Calculated properties

crystal, space group, system, functional, remark, result
"La- and H-doped o-HfO₂ (Pca2₁), La on 3.12% of cation sites and H on 1.56% of anion sites", -, "zero stress, single Hf₃₁LaO₆₃H SQS, homogeneous polarization switching via Pbcm, O ions crossing the cation planes", GGA-PBEsol, not checked against measurements, "polarization switching barrier 166.3 meV per formula unit; energy difference between the reversed and initial states at fixed dopant positions -0.1 meV per formula unit; ferroelectric polarization P_s along c, half of the total reversal 2P_s 67.2 μC cm⁻²"
amorphous gallium zinc oxide with an atomic Ga:Zn ratio of 1:2, -, "Zn atom (bonded to 4 O; 3.59 Å from the defect) at an O vacancy holding one H (charge -1; as H on metal; the missing O was bonded to 1 Ga and 3 Zn; nearest metals Zn at 1.8 Å, Zn at 1.9 Å, Zn at 1.9 Å, Ga at 2.3 Å and Zn at 3.2 Å)", HSE06 on r²SCAN geometries, "such values missed their lab check; a learned potential made the glass; metals trap two of the electrons, and in HSE06 such forms are almost never as stable as charge +1; the sign means little, as η is near 1", ⁶⁷Zn NMR quadrupolar coupling parameter C_Q -36.4 MHz
α-cristobalite SiO2(101) with 4.9 single silanols per nm², -, "Cl atom (bonded to Ga; one of 5 alike) of intact adsorbed Ga2Cl6, coverage 0.61 per nm²", HSE06 ΔSCF on r²SCAN+rVV10 geometries, "its lab check passed, but had no case like this; partly dissociated, with a bond stretched by over 18%", "Cl 2p3/2 core-level binding energy (CLBE, from the surface's pre-adsorption vacuum level, aligned to one measured peak) 205.30 eV"
hydroxylated α-Al₂O₃(0001) slab carrying 15.3 bridging OH groups per square nanometer of surface, -, "C atom (in a molecule with no bond to the surface; bonded to 3 C and Ru; one of 2 alike) of intact adsorbed Ru(EtCp)2, coverage 0.73 × 10¹⁴ cm⁻²", r²SCAN+rVV10, -, minimum C–C bond length 1.43 Å; C-C bond length (max) 1.49 Å; r(C-Ru) 2.19 Å; Δz above the uppermost heavy atom of the adsorbate-free surface 4.2 Å
ZnO (space group P63mc) with 1.39% Sc occupancy of the Zn sites (5.9×10²⁰ Sc atoms per cm³), -, "periodic neutral impurities, r2SCAN lattice of the undoped host, spin-orbit coupling neglected", TASK on r²SCAN geometries, not checked against measurements, E_F relative to the CB edge 0.778 eV
the reaction MoO2I2* → MoO2I* + I* on Mo(321) precovered with 16.2 B per nm², -, 1.11 nm² cell, harmonic transition-state theory on rev-vdW-DF2, "this method missed its lab check on clean surfaces' barriers; it may split as it lands; the search may have missed a lower arrangement of the layer; no saddle was found on the path; may be too fast, as any rise to the separated fragments isn't counted", decadic logarithm of the forward rate coefficient in s⁻¹ at 200 °C 11.8; decadic logarithm of the forward rate coefficient in s⁻¹ at 300 °C 12.2; decadic logarithm of the forward rate coefficient in s⁻¹ at 400 °C 12.4
"tetragonal (P42/nmc) HfO2 with La on 12.5% of the cation sites and compensating vacancies on 3.12% of the O sites, with the dopants filling adjacent cation planes in turn, normal to the polar phase's b axis", -, "stress-free, Hf28La4O62 cell", HSE06 on r²SCAN+rVV10 geometries, "not checked against measurements; the tetragonal cell is distorted, and is tetragonal only on average", "shift of the highest occupied level from its position in the polar Pca2_1 phase, using anion alignment 0.00 eV; conduction-band-minimum shift from the polar Pca21 phase's value, anion-aligned 0.49 eV"
amorphous HfO2 on monolayer WSe2, -, W atom (bonded to 5 Se at 2.50 to 2.52 Å; 2.6 Å from the defect's centre; 3.1 Å into the monolayer WSe2 from the other interface) at a Se vacancy (charge -1; spin moment 1 μB; 1.6 Å into the monolayer WSe2 from the interface) in a stack, HSE06 ΔSCF on HSE06+D3(BJ) geometries, atoms' shifts narrowly missed their lab check; one small model of the interface; the mean of any spin-split line, W 4f core-level shift vs. the average line in pristine monolayer WSe₂ -0.76 eV
bixbyite In₂O₃, -, "iridium on the indium site (IrIn), charge +3, spin 3/2, on the In site with 6 O at a mean 2.18 Å, about S6 symmetry, nucleus: In with 6 O at 2.12 to 2.26 Å, 6.12 Å from the atom with the most spin, mean of 6 alike", HSE, the isotropic part lacks core polarization, smallest-magnitude principal component of the indium-115 hyperfine interaction -1.87 MHz; ¹¹⁵In A-tensor principal component (middle in magnitude) -2.17 MHz; largest-magnitude principal value of the ¹¹⁵In hyperfine tensor -2.21 MHz
amorphous In-Ga oxide (In:Ga = 1:1), -, "O atom (bonded to 2 In and 2 Ga; to 1 In and 2 Ga without the defect; 3.00 Å from the defect) at an O vacancy with one H 2.1 Å away (charge -1; as H on metal; the missing O was bonded to 2 In and 1 Ga; the metals nearest to the vacant site are Ga at 1.6 Å, In at 2.0 Å, In at 2.2 Å, In at 3.7 Å and Ga at 3.7 Å)", LAK on r²SCAN geometries, "such values missed their lab check; a learned potential made the glass; it may ionize in a larger cell; metals trap two of the electrons, and in HSE06 such forms are almost never as stable as charge +1", C_Q (e²qQ/h) of ¹⁷O 3.36 MHz
gas-phase reaction e + NbF₄(NCO) → NCO⁺ + NbF₄ + 2e, -, -, CCSD(T)//ωB97X-D3(BJ), not checked against measurements, thermochemical onset at 0 K 15.55 eV
Co(Me-amd)2 adsorbed on Si-terminated CoSi2(111) precovered with 6.1 I per nm², -, "1.49 nm² cell, Me-amd: N,N'-dimethylacetamidinate", optB88-vdW//rev-vdW-DF2, the same calculation in rev-vdW-DF2 missed its lab check on clean surfaces; an adsorbed state may be short-lived; the search may have missed a lower arrangement of the layer; it binds differently on the clean surface, change in adsorption energy relative to the clean surface (positive = weaker binding) 2.65 eV
pristine (0001) facet of β-phase Si₃N₄, -, "C atom (bonded to 2 F and 2 C; C-F 1.31 to 1.42 Å, C-C 1.57 Å) of intact adsorbed octafluorocyclobutane, coverage 0.67 × 10¹⁴ cm⁻²", PBEsol ΔSCF on r²SCAN+rVV10 geometries, "its lab check passed, but had no case like this; the surface is metastable, as it has a lower form; at best metastable, as a reacted form is lower; less sure, as electrons probably drifted into a level that the hole pulls down", "C 1s core-level binding energy (CLBE, from the surface's pre-adsorption vacuum level, aligned to one measured peak) 296.30 eV"
MgZn3Se4, P-43m, "Ni on Mg's site, an ordered alloy", r²SCAN, -, N_unpaired (q = +1) 3; N_unpaired (q = 0) 2; N_unpaired (q = -1) 1; Ni local moment for q = +1 (PAW sphere) 1.50 Bohr magnetons; Ni local moment for q = 0 (PAW sphere) 1.45 Bohr magnetons; Ni local moment for q = -1 (PAW sphere) 0.90 Bohr magnetons
dissociation of adsorbed Si₃H₈ into adsorbed SiH₃SiH₂SiH₂ and H on the Si/Ti-terminated Ti₅Si₃(0001) surface, -, -, r²SCAN+rVV10//rev-vdW-DF2, "not checked against measurements; run without spin, with rev-vdW-DF2's change with spin added; the program warned about an electronic state; an adsorbate has partly split", reaction energy at infinite separation of the adsorbed species -2.09 eV
aqueous Ga-N scission with the HF/H₃O⁺ pair as the etchant (GaCl₂(H₂O)-NHGa(OH)₂(H₂O) cluster for GaN), -, "with 3 extra waters treated explicitly, 1 mol L⁻¹ preassembled etchant, metal first coordinates the incoming group", PBE0-D3(BJ)/SMD//B3LYP-D4, "this method missed its lab check; the metal has fewer neighbors than in many solids, so may react far more easily than its film; the metal may hold too few waters; ωB97M-V's barriers on metals are below measured ones; forms with a further bridge, which can be much lower, were left out", Gibbs energy of activation at 25 °C taken as the largest increase from the reactants or any preceding minimum 68.5 kJ mol⁻¹; base-10 logarithm of the per-bond Eyring rate in s⁻¹ at 25 °C and a pre-associated etchant concentration of 1 mol L⁻¹ 0.8
otherwise pristine GaP(110) surface, -, "reaction AsH3(g) + Cl* → AsH2* + HCl(g) (exchange with a surface group; the molecule's H atom bonds to the surface group's Cl atom, and the rest of the molecule stays on the surface) at a surface Ga atom, with H bonded to a neighboring P, cell area 1.25 nm²", rev-vdW-DF2//r²SCAN+rVV10, not checked against measurements; the barrier may be largely the molecule's release from another site, "E_act (adsorbed reactants → TS) 1.23 eV; energy of the transition state with respect to the infinitely separated reactants 0.42 eV; activation barrier for the reverse reaction, starting from the adsorbed products 0.02 eV; overall barrier for reaction and desorption, taken as the largest uphill energy difference from any earlier to any later state 1.60 eV"
ZnF₂ surface with (110) orientation, -, "reaction Zn* + 2 F* + DME(g) → Zn vacancy + ZnF2(DME)(g) (DME = 1,2-dimethoxyethane) at a top Zn atom (originally bonded to 5 F), 1.65 nm² surface cell", rev-vdW-DF2//r²SCAN+rVV10, not checked against measurements, overall ΔE per removed atom 2.15 eV
wurtzite GaN with Ca on 4.17% of the cation sites and Ge on 4.17% of the cation sites, -, "stress-free, one quasi-random Ga44Ca2Ge2N48 cell", r²SCAN+rVV10, -, "Q_Bader(Ga), mean 1.66 e; Q_Bader(Ca), mean 1.44 e; Q_Bader(Ge), mean 2.07 e; Q_Bader(N), mean -1.67 e"
La-doped HfO2/SiO2 on Si(001), -, "Si atom (bonded to 1 O at 1.64 Å, 1 Cl at 2.04 Å and 2 Si at 2.36 to 2.37 Å; bonded to the added Cl; 0.5 Å into the Si from the Si/SiO2 interface at the channel's lower face) at a Si dangling bond (backed by two Si and one O) with added Cl (charge 0; 0.4 Å into the amorphous SiO2 from the Si/SiO2 interface at the channel's lower face) in a stack", r²SCAN ΔSCF on HSE06 geometries, atoms' shifts narrowly missed their lab check; one small model of the interface; the frozen core made Si's shifts 12% too large in test molecules, Si 2p CLS vs. the average BE inside defect-free Si 1.81 eV
Pca2_1 ZrO₂ (101) slab in vacuum (8 cation layers), -, "polar axis along c, under +1.5% biaxial strain, 1 OH⁻ adsorbed on the positive surface and 1 H⁺ on the negative surface per 38 Å² cell", one-shot HSE06 on r²SCAN+rVV10 orbitals and geometries, not checked against measurements; the bare film is only metastable; sensitive to the arrangement of H, "change in ionization potential relative to the bare film (from the bulk VBM, averaged over both surfaces) 0.08 eV"
atomic N on Si-terminated NbSi₂(101̄2) with 15.6 Si per nm² preadsorbed, -, surface cell area 1.53 nm², rev-vdW-DF2, the surface itself rearranges; the layer rearranges into a lower form than its reference; the layer has a lower arrangement that the search missed; the layer is metastable, net QTAIM charge on the adsorbate -2.24 e; change in surface work function after adsorption -0.06 eV; ω_max of the adsorbate (harmonic) 714 1/cm
amorphous oxide with a metal composition of In:Ga:Zn = 4:1:1, -, "O atom (bonded to 3 In and 1 Zn; to 3 In and 2 Zn without the defect; 3.38 Å from the defect) at interstitial H (charge -1; as a hydroxyl; nearest metals Zn at 2.5 Å, In at 2.5 Å, In at 2.7 Å, In at 2.8 Å and In at 3.0 Å)", LAK on r²SCAN geometries, "such values missed their lab check; a learned potential made the glass; metals trap two of the electrons, and in HSE06 such forms are almost never as stable as charge +1; includes a lasting rearrangement of the glass", C_Q (e²qQ/h) of ¹⁷O 1.75 MHz
the first transition state in the aqueous cleavage of the Si-O bond of Si(OH)2F-OH by HF with H3PO4, -, "3 further explicit waters, etchant at 1 mol/L, its parts already together, associative path; at this point: Si-F forms and H transfer", ωB97M-V/SMD//B3LYP-D4, -, Wiberg bond index (WBI) for the Si-O bond to the departing group 0.74; IAO net charge q(Si) of the central atom 1.98 e; IAO partial charge of the leaving oxygen atom -0.89 e; Wiberg index of the developing Si···F bond 0.17